TASK run on C on Ga's site with added H near the interface of Al2O3 on GaN(0001), 1.3 Å into the GaN from interface 1, the Ga face, (0001), of GaN against Al2O3 (remark: one site in one model; a metastable level in HSE06; the passivant doesn't stay bonded at the defect; its depth differs with its charge; the same calculation in HSE06 missed its lab check) finished: (+2/+1) charge transition level above the VBM of GaN = 2.06 eV
rev-vdW-DF2 on r2SCAN+rVV10 geometries run on hydrogenated amorphous silicon carbide (SiC:H) with 42% H (modelled as Si40C44H60), reaction Si-H + H2S → Si-SH + H2 of one molecule with one Si-H bond, at one 1.48 Å bond picked as typical, with the attacked Si bonded to 1 H, 1 C and 2 Si, and the leaving H to 1 Si (remark: the same calculation in r2SCAN+rVV10 missed its lab check on reaction energies; the glass is a bond-switching model) finished: final-state energy relative to the free reactant molecule and pristine glass (by-product in the gas phase, negative if exoergic) = 0.32 eV
r2SCAN-D4//rev-vdW-DF2 run on Pb(C4H10NS)2(s) (C4H10NS = CN(C)CC[S-], SMILES), molecular P212121 phase with a 4-formula-unit primitive cell (remark: the same calculation in rev-vdW-DF2 missed its lab check on differences between like compounds) finished: sublimation energy at 0 K without ZPE = 119.5 kJ mol⁻¹, solid-to-gas enthalpy change at 298 K = 115.9 kJ mol⁻¹, static sublimation energy (D4 dispersion term only) = 65.8 kJ mol⁻¹
GGA-PBEsol run on rutile TiO2–ZrO2 with (100) superlattice ordering, alternating blocks of 7 and 1 cation layers, unstressed cell, SG P2 (remark: not checked against measurements; the rutile cell can't hold a distortion that may lower it) finished: lowest zone-centre optical mode frequency (48-atom cell, LO–TO splitting neglected) = 56 cm^-1, maximum zone-center optical frequency ω_max for the 48-atom cell excluding LO-TO splitting = 800 cm^-1